Computed values

DFT (r2SCAN) run on monoclinic ZnAl2SnN4 (Pc, no. 7) finished: volume per atom = 11.8 Å³ per atom